Calculated properties

Q: What does DFT-PBEsol give for Se substituting for I in Cs2ScTlI6 in R-3 (1 in 18)?
A: The M_tot per cell is 1 μB and the highest spin moment of any atom is 0.293 μB.

Q: What does DFT-r2SCAN give for S_N (site 3 of 3) in LaMg2N4Nb in Pmn21, No. 31 (substituted fraction x = 1/16)?
A: The M_tot per cell is 1 μB and the highest spin moment of any atom is 0.233 μB.

Q: What does DFT-PBEsol give for Ge_Ga in CuGaMn in P-62m, No. 189 (substituted fraction x = 1/9) (remark: doubtful)?
A: The M_tot per cell is 26.5 μB.

Task: estimate the DFT-PBEsol result for Re_Ge in chalcopyrite GeP2Zn in I-42d, No. 122 (substituted fraction x = 1/8) (remark: doubtful).
Answer: M_tot per cell 0.106 μB and highest spin moment of any atom 0.037 μB

Q: What does DFT-r2SCAN give for a neutral As vacancy (site 2 of 7) in In7GaPAs7 in P1 (32-atom cell) (remark: doubtful)?
A: The M_tot per cell is 0.444 μB and the highest spin moment of any atom is 0.056 μB.

Q: What does BLYP give for neutral V_Ge in CuGeMn2 in P4/mmm, No. 123 (supercell size: 32 atoms) (remark: doubtful)?
A: The M_tot per cell is 44.08 μB.

Task: estimate the TASK result for neutral V_Al in AlLiSe2 in I-42d, No. 122 (supercell size: 32 atoms).
Answer: M_tot per cell 1 μB and highest spin moment of any atom 0.345 μB

Task: estimate the DFT-r2SCAN result for C_O in ceria (CeO2) in Fm-3m, No. 225 (substituted fraction x = 1/32).
Answer: M_tot per cell 2 μB and highest spin moment of any atom 1.315 μB

Task: estimate the DFT-PBEsol result for neutral V_Rb (site 2 of 2) in Cl3MgRb in P63/mmc, No. 194 (supercell size: 40 atoms) (remark: doubtful: the moment doesn't fit the electron count, so bands are partly filled on this k-mesh).
Answer: M_tot per cell 0.843 μB and highest spin moment of any atom 0.133 μB

Task: estimate the PBEsol+D3 result for neutral V_N (next to 3 Si) in ordered Ge0.5Si2.5N4 in I-4, No. 82 (supercell size: 28 atoms).
Answer: M_tot per cell 1 μB and highest spin moment of any atom 0.194 μB

Q: What does MGGAC give for Y_Sn in Ca2O4Sn in Pbam, No. 55 (substituted fraction x = 1/4)?
A: The M_tot per cell is 0.996 μB and the highest spin moment of any atom is 0.302 μB.

Q: What does vdW-DF-C09 give for a vanadium-for-Ge substitution in GeSe3Tl2 in P-1, No. 2 (substituted fraction x = 1/6)?
A: The M_tot per cell is 1 μB and the highest spin moment of any atom is 0.968 μB.

Q: What does DFT (LDA) give for neutral V_Zn (site 2 of 2) in ordered Mg0.5Zn0.5O in Cmmm, No. 65 (supercell size: 24 atoms) (remark: doubtful: the moment doesn't fit the electron count, so bands are partly filled on this k-mesh)?
A: The M_tot per cell is 1.087 μB and the highest spin moment of any atom is 0.111 μB.

Q: What does DFT-r2SCAN give for neutral V_Si in stishovite (O2Si) in P42/mnm, No. 136 (supercell size: 24 atoms) (remark: doubtful: the moment doesn't fit the electron count, so bands are partly filled on this k-mesh)?
A: The M_tot per cell is 3.876 μB and the highest spin moment of any atom is 0.518 μB.

Q: What does DFT (LDA) give for neutral V_Se (site 1 of 5) in ordered Hf0.2Zr0.8Se2 in C2/m, No. 12 (supercell size: 30 atoms)?
A: The M_tot per cell is 0.000 μB and the highest spin moment of any atom is 0.000 μB.

Q: What does DFT-r2SCAN give for neutral W_Co in CoRh2W in Ama2, No. 40 (supercell size: 32 atoms) (remark: doubtful)?
A: The M_tot per cell is 8.208 μB.